Relaxed structures from a DFT study of the gas-phase oxidative addition Rh(acac)(CO) + PH3 → RhH(acac)(PH2)(CO); acac: acetylacetonate

They can include metastable forms and fragments. Learned potentials proposed many of the starting structures.

A free molecule (6 C, 10 H, 3 O, 1 P and 1 Rh atoms, singlet), relaxed in ωB97X-D3(BJ):
21
pbc="F F F"
Rh 1.178 0.998 -0.717
C -1.999 -1.697 -1.927
H -1.385 -2.356 -2.56
H -2.732 -2.298 -1.373
H -2.526 -1 -2.596
C -1.09 -0.906 -1.016
O -0.219 -0.202 -1.622
C -1.261 -0.999 0.376
H -2.056 -1.651 0.738
C -0.498 -0.322 1.341
C -0.805 -0.523 2.806
H 0.095 -0.906 3.31
H -1.044 0.451 3.258
H -1.64 -1.217 2.97
O 0.465 0.479 1.111
C 1.82 1.544 -2.366
O 2.215 1.891 -3.378
H 1.714 2.356 -0.077
P 3.172 1.525 0.335
H 2.857 2.12 1.586
H 3.737 2.715 -0.198

The reactants' complex (6 C, 10 H, 3 O, 1 P and 1 Rh atoms, singlet), relaxed in ωB97X-D3(BJ):
21
pbc="F F F"
Rh -1.397 0.835 0.392
C 2.635 0.479 1.975
H 3.52 -0.095 1.671
H 2.355 0.203 3.004
H 2.877 1.553 1.98
C 1.449 0.247 1.066
O 0.404 0.891 1.383
C 1.586 -0.633 -0.027
H 2.556 -1.111 -0.164
C 0.58 -0.944 -0.953
C 0.881 -1.91 -2.076
H 0.704 -1.406 -3.039
H 1.912 -2.285 -2.045
H 0.181 -2.758 -2.017
O -0.61 -0.486 -0.955
C -2.157 2.016 1.564
O -2.642 2.756 2.295
P -3.285 0.708 -0.737
H -4.461 0.229 -0.12
H -3.246 -0.145 -1.857
H -3.842 1.857 -1.339
